Simulation summary

Na2Cu3O4 (space group C2/m)
functional: r2SCAN shifted to the HSE06 gap
refractive index n (λ → ∞): 2.18
high-frequency dielectric constant ε_∞: 4.76
n at 589 nm: 2.32
birefringence Δn at long wavelengths: 0.417
birefringence at a wavelength of 589 nm: 0.568
Abbe number (ν_d): 9.4

Pb3P4O13 (space group P-1, triclinic)
functional: r2SCAN shifted to the HSE06 gap
refractive index n (λ → ∞): 1.83
high-frequency dielectric constant ε_∞: 3.36
n at 589 nm: 1.86
birefringence Δn at long wavelengths: 0.013
birefringence at a wavelength of 589 nm: 0.015
Abbe number (ν_d): 41

CaPtB2O6 (space group R-3, rhombohedral)
functional: r2SCAN shifted to the HSE06 gap
refractive index n (λ → ∞): 2.00
high-frequency dielectric constant ε_∞: 4.01
n at 589 nm: 2.06
birefringence Δn at long wavelengths: 0.186
birefringence at a wavelength of 589 nm: 0.215
Abbe number (ν_d): 24

Rb3NaCe3S8 (space group R-3m)
functional: r2SCAN+rVV10 shifted to the HSE06 gap
refractive index n (λ → ∞): 2.29
high-frequency dielectric constant ε_∞: 5.23
n at 589 nm: 2.81
birefringence Δn at long wavelengths: 0.254
birefringence at a wavelength of 589 nm: 0.693
energy at which direct absorption first reaches 1 per micrometre: 2.10 eV